Simulation summary

a-In-Ga-O (cation ratio In:Ga = 1:1), O atom (bonded to 2 In and 1 Ga at 1.86 to 2.16 Å), defect-free, quenched sample 6
functional: HSE06 on r²SCAN geometries
remark: such values missed their lab check; a learned potential made the glass
¹⁷O QCC (C_Q): -3.25 MHz

In-Ga-Zn oxide (amorphous, 1:1:4 metal atomic ratio), O atom (bonded to 2 In and 2 Zn; 3.10 Å from the defect) at interstitial H (charge -1; as a hydroxyl; nearest metals Zn at 2.5 Å, In at 2.6 Å, Zn at 2.9 Å, In at 2.9 Å and Zn at 3.4 Å)
functional: LAK on r²SCAN geometries
remark: such values missed their lab check; a learned potential made the glass; metals trap two of the electrons, and in HSE06 such forms are almost never as stable as charge +1; includes a lasting rearrangement of the glass
¹⁷O QCC (C_Q): 3.17 MHz

a-In-Ga-O (cation ratio In:Ga = 1:2), O atom (bonded to 2 In and 1 Ga; to 1 In and 2 Ga without the defect; 1.75 Å from the defect) at an O vacancy (charge +2; the missing O was bonded to 1 In and 2 Ga; nearest metals In at 2.1 Å, Ga at 2.2 Å, Ga at 2.4 Å, Ga at 3.0 Å and Ga at 3.7 Å)
functional: LAK on r²SCAN geometries
remark: such values missed their lab check; a learned potential made the glass; includes a lasting rearrangement of the glass
¹⁷O QCC (C_Q): 4.99 MHz

a-Ga-Zn-O (cation ratio Ga:Zn = 1:2), O atom (bonded to 1 Ga and 3 Zn; 2.88 Å from the defect) at an O vacancy holding one H (charge -1; as H on metal; the missing O was bonded to 1 Ga and 3 Zn; nearest metals Ga at 1.8 Å, Zn at 2.1 Å, Zn at 2.2 Å, Zn at 2.8 Å and Zn at 3.2 Å)
functional: r2SCAN
remark: such values missed their lab check; a learned potential made the glass; metals trap two of the electrons, and in HSE06 such forms are almost never as stable as charge +1
¹⁷O QCC (C_Q): -2.44 MHz
asymmetry ηQ of the quadrupole coupling tensor: 0.82

Ga2O3 in the amorphous phase, O atom (bonded to 3 Ga at 1.87 to 2.07 Å), defect-free, quenched sample 7
functional: HSE06 on r²SCAN geometries
remark: such values missed their lab check; a learned potential made the glass; the sign means little, as η is near 1
¹⁷O QCC (C_Q): -4.81 MHz

a-Ga-Zn-O (cation ratio Ga:Zn = 1:5), O atom (bonded to 4 Zn at 1.91 to 2.04 Å), defect-free, quenched sample 4
functional: HSE06 on r²SCAN geometries
remark: such values missed their lab check; a learned potential made the glass
¹⁷O QCC (C_Q): -2.89 MHz

amorphous In-Ga oxide (In:Ga = 2:1), O atom (bonded to 3 In and 1 Ga; 2.60 Å from the defect) at an O vacancy (charge 0; the missing O was bonded to 2 In and 1 Ga; nearest metals In at 1.9 Å, In at 2.1 Å, Ga at 2.2 Å, In at 3.6 Å and In at 3.6 Å)
functional: LAK on r²SCAN geometries
remark: such values missed their lab check; a learned potential made the glass; it may ionize in a larger cell
¹⁷O QCC (C_Q): -3.18 MHz

In-Ga-Zn oxide (amorphous, 1:2:1 metal atomic ratio), O atom (bonded to 2 In and 1 Ga; 3.21 Å from the defect) at an O vacancy with one H 3.9 Å away (charge -1; as H on metal; the missing O was bonded to 2 Ga and 1 Zn; the metals nearest to the vacant site are Ga at 1.3 Å, Ga at 2.1 Å, In at 2.1 Å, Ga at 3.3 Å and Ga at 3.4 Å)
functional: HSE06 on r²SCAN geometries
remark: such values missed their lab check; a learned potential made the glass; metals trap two of the electrons, and in HSE06 such forms are almost never as stable as charge +1
¹⁷O QCC (C_Q): 4.86 MHz